Simulation summary

V$_2$W$_{10}$N$_{13}$ (P4/mbm) | DFT-r2SCAN | max. atomic moment 0.75 μ_B | magnetization 0.00 T | abs(P(E$_F$)) 0.00 % | E(lowest non-FM order) − E(FM) -13 meV per magnetic atom
GdHfW$_3$(N$_2$)(N$_3$)$_{23}$ (P1) | r2SCAN+rVV10 | max. atomic moment 6.88 μ_B | magnetization 0.00 T | E(lowest non-FM order) − E(FM) -2 meV per magnetic atom